Crystal & Space group & Case & Theory & Remark & Result \\
\hline
CdGa2 & P-3m1 & Si substituting for Ga, 1 in 18 & DFT (PBE) & doubtful & electronic DOS in a window of about ±0.4 eV centered on the Fermi energy 0.388 states/eV per atom \\
GaInAsSb & P3m1 & - & DFT (PBE) & - & unit-cell parameter a 4.371 Å; c-axis lattice parameter 7.263 Å; calculated density 5.267 g/cm^3; mean nearest-neighbor separation 2.656 Å; mean separation ⟨d⟩ between gallium and its 4 closest neighbors 2.643 Å; mean separation ⟨d⟩ between indium and its 4 closest neighbors 2.755 Å \\
ZrGeO$_{4}$ (zirconium germanate) & I4$_{1}$/a & (001) surface, thickness t = 5.3 Å & optB88-vdW & - & conduction band minimum below the vacuum level 4.06 eV \\
Co-Cu compound Co$_{4}$Cu & Immm & - & r2SCAN meta-GGA & - & electronic DOS in a window of about ±0.2 eV centered on the Fermi energy 0.645 states/eV per atom; spin polarisation in the vicinity of the Fermi level -59.04 %; highest spin moment of any atom 1.828 μB \\